Simulation summary

Within LDA, Ti2SiN in R-3m is found to have a N(E) within ~0.2 eV of E$_F$ of 0.669 states/eV per atom and an average Fermi velocity of 4.069 10⁵ m/s. Within rVV10, C2HCl5 in Pnma (+2.4% uniaxial strain along [001]) is found to have a CBM effective mass of 1.98 m0. InCoGaF6 in C2 was studied in HSE06, where its mean atomic volume equals 16.5 Å³ per atom. α-MoGe$_2$ was studied in PBEsol+DMFT, where its largest long-lived d-shell local moment in the paramagnetic state equals 0.086 μ_B, its largest equal-time local magnetic moment of any d shell equals 1.720 μ_B and its quasiparticle mass enhancement equals 1.095. Within r2SCAN, trigonal NiRu$_7$W$_2$ in No. 156 is found to have a mean atomic volume of 13.8 Å³ per atom. Within PET-OMat-S+D3(BJ) (machine-learned potential), trigonal SnHf$_3$S$_7$Se in No. 156 is found to have a bulk modulus K of 41 GPa. Within r2SCAN, rhombohedral Mg$_3$BeS$_2$Te$_2$ in No. 160 is found to have a theoretical band gap of 2.13 eV. Within WC, rhombohedral ZnBaGe$_2$O$_6$ in No. 148 (lattice fixed to that of SrZnGe$_2$O$_6$) is found to have a CBM effective mass of 0.37 m0.